First-principles data

## reaction RuO(C$_2$H$_5$)F$_3$* + H* → RuOF$_3$* + C$_2$H$_6$* on the Ru(0001) surface
RPBE//rev-vdW-DF2 results
remark: only an estimate, as no saddle converged
activation barrier from the separately adsorbed reactants: 1.02 eV

## the reaction Al(CH3)3* + MoO2Cl2* → Al(CH3)3Cl* + MoO2Cl* on Mo(110)
r²SCAN+rVV10//rev-vdW-DF2 results
remark: the same calculation in rev-vdW-DF2 missed its lab check; only an estimate, as no saddle converged; the top lies below the separated reactants or products
activation barrier from the separately adsorbed reactants: 0.94 eV

## reaction cod* + O* → cyclo[CH2CH2CHCHCH2CHCHCH]* + OH* on Rh(111), cod: 1,5-cyclooctadiene
r²SCAN+rVV10//rev-vdW-DF2 results
remark: the same calculation in rev-vdW-DF2 missed its lab check; the slab's lower magnetic state isn't used
activation barrier from the separately adsorbed reactants: 1.09 eV

## reaction Ir(CH2CHCHCH2)(Cp)* + O* → Ir(CH2CHCHCH2)* + cyclo[CH(O)CHCHCHCH]* on Ir(211)
optB88-vdW//rev-vdW-DF2 results
remark: the same calculation in rev-vdW-DF2 missed its lab check; the barrier may be far too high, as the path may not begin at the reactant's lowest pose; DFT didn't follow the whole path
activation barrier from the separately adsorbed reactants: 3.70 eV

## the reaction Sc(C2H5)I2* + H* → ScI2* + C2H6* on Al/Sc-terminated Al3Sc(111)
RPBE//rev-vdW-DF2 results
remark: the saddle is only one stage's, and another may be higher; DFT didn't follow the whole path
activation barrier from the separately adsorbed reactants: 0.71 eV